tetragonal Ag4 Al3 Ga1 La2 (P-4m2, No. 115) by r2SCAN -> interband ε2 at 3 eV 6.8, interband ε2 at 5 eV 8.3
orthorhombic Au2 Sb1 (Cmcm, No. 63) by r2SCAN -> interband ε2 at 0.5 eV 131, interband ε2 at 0.75 eV 85, interband ε2 at 1 eV 54, interband ε2 at 1.25 eV 42, interband ε2 at 1.5 eV 36, interband ε2 at 2 eV 20